According to hybrid DFT (HSE06), tantalum at an interstitial site in molybdenite (moly disulfide) in P63/mmc, No. 194 (remark: a lower state may be missing; this method missed its lab check on levels) has an emission width at 300 K (hole capture at charge +1) of 0.18 eV.
At the DD-RSH-CAM level, lanthanum on the indium site in InAl7N8 (indium aluminum nitride) in Cm, No. 8 (atomically ordered alloy) (remark: a charge may not be stable) shows an emission width at 300 K (electron capture at charge +1) of 0.59 eV.
According to hybrid DFT (HSE06), tungsten at an interstitial site in zinc-blende GeSi (remark: a lower state may be missing; this method missed its lab check on levels) has an emission width at 300 K (electron capture at charge +1) of 0.18 eV.
According to DD-RSH-CAM, scandium on the silicon site in beta-trisilicon tetranitride in P63/m, No. 176 (remark: a lower state may be missing; this method missed its lab check on levels) has an emission width at 300 K (electron capture at charge 0) of 0.70 eV.
According to DD-RSH-CAM, cadmium on the silicon site in 4H-carborundum in P63mc, No. 186 (site 2b, first coordination shell 4 × C, average site–C distance 1.89 Å) has an emission width at 300 K (electron capture at charge -1) of 0.42 eV.
According to DD-RSH-CAM, chromium at an interstitial site in tetraboron carbide in Cm, No. 8 (remark: a lower state may be missing; this method missed its lab check on levels) has an emission width at 300 K (electron capture at charge +2) of 0.31 eV.
According to DD-RSH-CAM, indium on the titanium site in rutile titanium(IV) oxide in P42/mnm, No. 136 (remark: a lower state may be missing; this method missed its lab check on levels) has an emission width at 300 K (electron capture at charge 0) of 0.78 eV.
According to DD-RSH-CAM, tungsten on the yttrium site in YAG (yttrium aluminium garnet) has an emission width at 300 K (electron capture at charge +2) of 0.80 eV.
According to hybrid DFT (HSE06), nickel at an interstitial site in ferroelectric orthorhombic hafnium(IV) oxide (remark: a lower state may be missing; this method missed its lab check on levels) has an emission width at 300 K (electron capture at charge +2) of 0.81 eV.
At the hybrid DFT (HSE06) level, manganese at an interstitial site in germanium (remark: an unsure finite-size correction; a lower state may be missing; this method missed its lab check on levels) shows an emission width at 300 K (hole capture at charge +1) of 0.22 eV.
According to hybrid DFT (HSE06), ruthenium on the aluminum site in alpha-aluminium trifluoride in R-3c, No. 167 has an emission width at 300 K (hole capture at charge -1) of 0.79 eV.
At the hybrid DFT (HSE06) level, tungsten on the zinc site in IGZO in R3m, No. 160 shows an emission width at 300 K (hole capture at charge +3) of 0.76 eV.